r2SCAN+U+rVV10 run on VHCl4 in C2/c, No. 15 finished: effective hole mass along a direction tilted 19° from the c axis = 2.1 m₀, hole mass 19° off the bc-plane normal = 3.1 m₀
r2SCAN shifted to the HSE06 gap run on CdReO4Br in C2/m, No. 12 finished: direct-transition absorption onset at α = 1 × 10⁴ cm⁻¹ = 4.01 eV, calculated absorption edge offset above Eg = 0.36 eV, direct-transition absorption onset at α = 10 × 10⁴ cm⁻¹ = 5.14 eV, direct contribution to the absorption coefficient at 589 nm = 0.00 per μm, theoretical maximum power conversion efficiency of a 0.5 μm thick solar cell from direct absorption = 0.2 %
r2SCAN run on TaRuPt2 in I4/mmm, No. 139 finished: minimum Pt–Pt interatomic distance = 2.74 Å, shortest Ta–Ru bond length = 2.74 Å
r2SCAN+U run on Cu3Co3Te2O12 in I213, No. 199 finished: volume = 11 A^3/atom
r2SCAN run on Dy2Fe14Al3 in R-3m, No. 166 finished: Dy 5d electron count per atom (filled states) = 2.3, occupied Dy 5d band centre relative to EF = -2.32 eV, Fe 3d electron count per atom (filled states) = 6.8, occupied Fe 3d band centre relative to EF = -2.54 eV, Al 3p electron count per atom (filled states) = 2.7, occupied Al 3p band centre relative to EF = -3.49 eV
r2SCAN run on Ti4Al3 in P6/mmm finished: mean Ti Bader volume = 14.2 Å³, mean Al Bader volume = 18.7 Å³
HSE06 run on Na3BaSr2Sb2As in Amm2 finished: calculated smallest direct gap = 1.58 eV, calculated SOC-corrected band gap = 1.48 eV, calculated Eg^dir (with SOC) = 1.48 eV
r2SCAN run on Eu3Pd2P4 in C2/m, No. 12 finished: m(Pd) = -0.07 Bohr magnetons
r2SCAN+rVV10 shifted to the HSE06 gap run on C16H26Cl4N2O8Pt in P-1 finished: n(589 nm) at 57° from the b axis = 1.64, n(589 nm) at 35° from the b axis = 1.79, refractive index at 589 nm at 44° to the c axis = 1.96
r2SCAN run on Rh5Ga2P in Pbam, No. 55 finished: shortest Rh–P bond length = 2.30 Å, shortest Rh–Ga bond length = 2.48 Å
r2SCAN run on Mg3Ag7In2 in I4/mmm finished: plasma frequency = 7.31 eV, √⟨v_F²⟩ = 12.4 ×10⁵ m/s, λ × ρ0 = 11.8 ×10⁻¹⁶ Ω m², plasma frequency along the direction where it is lowest = 6.60 eV, highest plasma frequency ωp in any direction = 7.63 eV, figure of merit ρλ along the optimal transport axis = 10.7 ×10⁻¹⁶ Ω m²
r2SCAN run on Nb5Au4Si4 in I4/m, No. 87 finished: C11 = 253 GPa, C12 = 128 GPa, C13 = 147 GPa, C33 = 276 GPa, C44 = 94.1 GPa, C66 = 41.4 GPa